DFT results

## InGa$_2$TeSe$_2$ (P3m1)
r²SCAN+D3(BJ) results
effective mass of electrons: 0.14 m_0

## Cs$_2$FCl (R$\bar{3}$m)
DFT (PBEsol) results
effective mass of electrons: 0.40 m_0

## HfTeH$_2$ (R3m)
mBEEF results
effective mass of electrons: 0.29 m_0

## K$_3$ClI$_2$ (P$\bar{3}$m1)
DFT (PBEsol) results
effective mass of electrons: 0.36 m_0

## HfAuAl (F$\bar{4}$3m)
DFT (PBEsol) results
effective mass of electrons: 0.31 m_0

## Li$_3$AgBr$_2$ (I4/mmm)
DFT (PBEsol) results
effective mass of electrons: 0.08 m_0

## MgCdPb4S2Se4 (Cm)
r2SCAN meta-GGA results
remark: doubtful: two programs disagree under PBEsol
effective mass of electrons: 0.26 m_0

## CaMgGe (F$\bar{4}$3m)
DFT-LDA results
effective mass of electrons: 0.36 m_0

## Mg$_2$Zn$_2$S$_3$Te (P3m1)
r2SCAN meta-GGA results
effective mass of electrons: 0.21 m_0

## CsZnSb (R3m)
TASK results
effective mass of electrons: 0.09 m_0

## ZnCd3SeTe3 (R3m)
HSE06 hybrid DFT results
effective mass of electrons: 0.12 m_0

## MgHgZn2S4 (P3m1)
r2SCAN meta-GGA results
effective mass of electrons: 0.19 m_0